DFT results

Calculations on CaPbI₄ [C2/m] with r2SCAN+rVV10 yield an in-plane conduction-band effective mass of 0.35 m_e, an electron density-of-states effective mass of 0.61 m_e, an effective DOS Nc (T = 300 K) of 1.2e+19 cm⁻³, an energy separation between the two lowest conduction bands of 0.61 eV, a valence-band hole effective mass of 0.87 m_e and a hole eff. mass (in-plane) of 0.80 m_e. With r2SCAN+U+rVV10, we obtain for Co₅(TeO₃)₄Br₂ [C2/c] an in-plane conduction-band effective mass of 9.1 m_e, an electron density-of-states effective mass of 7.6 m_e, an effective DOS Nc (T = 300 K) of 5.3e+20 cm⁻³, an energy distance to the next-lowest conduction band with the same spin orientation of 0.00 eV, a valence-band hole effective mass of 6.1 m_e and a hole eff. mass (in-plane) of 5.5 m_e. With r2SCAN+rVV10, we obtain for TlPdCl6 [C2/m] an in-plane conduction-band effective mass of 2.1 m_e, an electron density-of-states effective mass of 7.0 m_e, an effective DOS Nc (T = 300 K) of 4.6e+20 cm⁻³, an energy distance to the next-lowest conduction band with the same spin orientation of 0.00 eV, a valence-band hole effective mass of 5.4 m_e and a hole eff. mass (in-plane) of 3.6 m_e. Calculations on CuMg₂Cl₆ [C2/m] with r2SCAN+rVV10 yield an in-plane conduction-band effective mass of 3.8 m_e, an electron density-of-states effective mass of 3.2 m_e, an effective DOS Nc (T = 300 K) of 1.4e+20 cm⁻³, an energy distance to the next-lowest conduction band with the same spin orientation of 4.53 eV, a valence-band hole effective mass of 1.7 m_e and a hole eff. mass (in-plane) of 1.3 m_e. With DFT (r2SCAN), we obtain for In₃HfF₇ [Cm] an in-plane conduction-band effective mass of 0.70 m_e, an electron density-of-states effective mass of 1.5 m_e, an effective DOS Nc (T = 300 K) of 4.6e+19 cm⁻³, an energy separation between the two lowest conduction bands of 0.47 eV, a valence-band hole effective mass of 1.3 m_e and a hole eff. mass (in-plane) of 2.2 m_e. With r2SCAN+rVV10, we obtain for Np₃O₈F₂ [P1̄] an in-plane conduction-band effective mass of 6.8 m_e, an electron density-of-states effective mass of 11 m_e, an effective DOS Nc (T = 300 K) of 9.1e+20 cm⁻³, an energy distance to the next-lowest conduction band with the same spin orientation of 0.00 eV, an energy of the opposite-spin conduction band minimum above the CBM of 0.29 eV and a density of states effective mass of holes of 38 m_e. Calculations on MnTa2S6 [P-1] with r2SCAN+rVV10 yield an in-plane conduction-band effective mass of 0.97 m_e, an electron density-of-states effective mass of 2.0 m_e, an effective DOS Nc (T = 300 K) of 7.3e+19 cm⁻³, an energy distance to the next-lowest conduction band with the same spin orientation of 0.08 eV, a valence-band hole effective mass of 2.0 m_e and a hole eff. mass (in-plane) of 1.4 m_e. With r2SCAN+rVV10, we obtain for C₁₂H₈N₂O₄Zn [Fdd2] an in-plane conduction-band effective mass of 12 m_e, an electron density-of-states effective mass of 18 m_e, an effective DOS Nc (T = 300 K) of 1.9e+21 cm⁻³, an energy separation between the two lowest conduction bands of 0.00 eV, a valence-band hole effective mass of 13 m_e and a hole eff. mass (in-plane) of 11 m_e. Calculations on MgGeF4 [C2] with r2SCAN+rVV10 yield an in-plane conduction-band effective mass of 1.3 m_e, an electron density-of-states effective mass of 2.8 m_e, an effective DOS Nc (T = 300 K) of 1.2e+20 cm⁻³, an energy separation between the two lowest conduction bands of 0.65 eV, a valence-band hole effective mass of 3.0 m_e and a hole eff. mass (in-plane) of 2.2 m_e. With r2SCAN+rVV10, we obtain for Cr₂Se₂ICl [Pmm2] an in-plane conduction-band effective mass of 0.41 m_e, an electron density-of-states effective mass of 2.4 m_e, an effective DOS Nc (T = 300 K) of 9.4e+19 cm⁻³, an energy distance to the next-lowest conduction band with the same spin orientation of 0.02 eV, an energy of the opposite-spin conduction band minimum above the CBM of 1.42 eV and a valence-band hole effective mass of 0.47 m_e. With r2SCAN+rVV10, we obtain for BaZrBr₆ [C2/m] an in-plane conduction-band effective mass of 1.9 m_e, an electron density-of-states effective mass of 1.9 m_e, an effective DOS Nc (T = 300 K) of 6.6e+19 cm⁻³, an energy separation between the two lowest conduction bands of 0.14 eV, a valence-band hole effective mass of 1.9 m_e and a hole eff. mass (in-plane) of 4.3 m_e. With r2SCAN+rVV10, we obtain for MgH₂Cl₂ [C2/m] an in-plane conduction-band effective mass of 0.39 m_e, an electron density-of-states effective mass of 0.50 m_e, an effective DOS Nc (T = 300 K) of 9e+18 cm⁻³, an energy separation between the two lowest conduction bands of 0.97 eV, a valence-band hole effective mass of 4.1 m_e and a hole eff. mass (in-plane) of 3.8 m_e.